DFT results

formula	space group	system	functional	result
NbWSe₃Te	No. 156	-	DFT-LDA	N(E) within ~0.4 eV of E_F 0.514 states/eV per atom
chromium titanium niobium nitride (Cr₂TiNbN₄)	No. 1	S incorporated on the N sublattice (S_{N}) (site 5 of 8), substituted fraction x = 1/16	GGA-PBEsol	N(E) within ~0.4 eV of E_F 0.463 states/eV per atom; spin polarization P close to the Fermi level -6.04 %; net magnetic moment of the simulation cell (spin only) 1.319 μB; highest spin magnetic moment among all atomic sites 2.152 μB
intermetallic MnFePdNi	No. 156	Pt incorporated on the Ni sublattice (Pt_{Ni}), dopant: Pt, 25%	r²SCAN	N(E) within ~0.4 eV of E_F 0.629 states/eV per atom; spin polarization P close to the Fermi level -31.82 %; highest spin magnetic moment among all atomic sites 3.439 μB
β-Ti3Au	Pm-3n	Co substituting for Au, 25% Co	r²SCAN+SOC	N(E) within ~0.4 eV of E_F 1.108 states/eV per atom
zirconium titanium nitride (Zr₄Ti₃N₇)	No. 2	-	r²SCAN	N(E) within ~0.4 eV of E_F 0.375 states/eV per atom
InGaSbBi	No. 24	-	AM05	N(E) within ~0.4 eV of E_F 0.098 states/eV per atom
intermetallic Ti₈Ta₆Al	No. 148	-	r²SCAN+SOC	N(E) within ~0.4 eV of E_F 1.191 states/eV per atom
intermetallic PdGaAl	No. 107	Sn incorporated on the Ga sublattice (Sn_{Ga}), substituted fraction x = 1/9	GGA-PBEsol	N(E) within ~0.4 eV of E_F 0.235 states/eV per atom
intermetallic Fe₂CoNi	No. 187	-	r²SCAN	N(E) within ~0.4 eV of E_F 0.908 states/eV per atom; spin polarization P close to the Fermi level -70.05 %; highest spin magnetic moment among all atomic sites 2.778 μB
Sc5S7	C2/m	neutral S vacancy (site 2 of 4), 36-atom cell	DFT-LDA	N(E) within ~0.4 eV of E_F 0.349 states/eV per atom
silver phosphide (Ag₈P)	No. 139	neutral Ag monovacancy (V_{Ag}) (next to 11 Ag and 1 P), cell size N_atoms = 27	HSE	N(E) within ~0.4 eV of E_F 0.244 states/eV per atom
niobium molybdenum tin germanide (Nb₃Mo₃SnGe)	No. 146	-	r²SCAN+SOC	N(E) within ~0.4 eV of E_F 0.431 states/eV per atom